{"formula": "AlIrSc", "sg": "Cmcm, orthorhombic", "case": "(011) slab", "xc": "DFT-r2SCAN", "work function [eV]": 3.93}
{"formula": "α-Bi2O3", "sg": "P21/c", "xc": "r2SCAN+rVV10", "energy of formation [eV/atom]": -1.35, "lab value": "formation enthalpy = -138 kcal/mol (298 K)"}
{"formula": "Bi2Ga2KNaSb6", "sg": "Pmn2_1, orthorhombic", "case": "(010) slab", "xc": "r2SCAN+rVV10", "surface energy [J/m2]": 0.64}
{"formula": "Ca4TlPb3", "sg": "Cmmm", "xc": "DFT-r2SCAN", "density [g/cm³]": 7.00, "cohesive energy [eV/atom]": 2.97, "states at Fermi level [per eV per atom]": 0.358}
{"formula": "Al4CoSi", "sg": "I4/mcm, tetragonal", "case": "spin-orbit: if heavy", "xc": "anisotropic Eliashberg theory in r2SCAN", "superconducting temperature by anisotropic Eliashberg theory in r2SCAN, with any correction for spin-orbit coupling [K]": 2.2}
{"formula": "SiC", "sg": "Pnnm", "xc": "DD-r2SCANH", "calculated band gap [eV]": 3.61, "lab value": "SiC (α, P63mc): band gap = 3.03 eV (0 K)"}
{"formula": "Ca3HfO9Si2", "sg": "P2_1/c, monoclinic", "case": "(011) slab", "xc": "DFT-r2SCAN", "surface energy [J/m2]": 1.27}
{"formula": "Sc2TaB6", "sg": "P6/mmm", "case": "(30-32) surface", "xc": "DFT-r2SCAN", "work function [eV]": 3.92}
{"formula": "V6Si5", "sg": "Ibam", "xc": "DFT-r2SCAN", "density [g/cm³]": 5.21, "energy above competing phases [meV/atom]": 6, "cohesive energy [eV/atom]": 5.24, "states at Fermi level [per eV per atom]": 0.61, "lab value": "V6Si5 (Ti6Ge5 type, Immm): density = 5.09 g/cm³"}
{"formula": "Ga2N4SiZn", "sg": "I-42m, tetragonal", "xc": "DFT-r2SCAN", "energy of formation [eV/atom]": -0.80}
{"formula": "CoMn", "sg": "Pm-3m, cubic", "case": "(310) slab", "xc": "DFT-r2SCAN", "work function [eV]": 3.97}
{"formula": "C3Sc2Tc2", "sg": "C2/m, monoclinic", "xc": "DFT-r2SCAN", "energy of formation [eV/atom]": -0.53}
{"formula": "Hg5MgS6", "sg": "C2, monoclinic", "case": "(11-1) slab", "xc": "DFT-r2SCAN", "surface energy [J/m2]": 0.30}
{"formula": "LiMg2Ga4", "sg": "I4/mmm", "case": "(110) surface", "xc": "DFT-r2SCAN", "work function [eV]": 3.80}
{"formula": "GeHfIr4Sb3Ti3", "sg": "P-4m2, tetragonal", "xc": "DFT-r2SCAN", "resistivity at 300 K of a square wire 8 nm wide in r2SCAN [μΩ cm]": 206.9}
{"formula": "Au3Cu3Ta2Te8", "sg": "R3m, rhombohedral", "case": "temperature: 600, bands: hse06, carriers: holes, doping: 19", "xc": "strained cells' levels (r2SCAN, without spin-orbit coupling)", "holes' deformation potential [eV]": 1.2}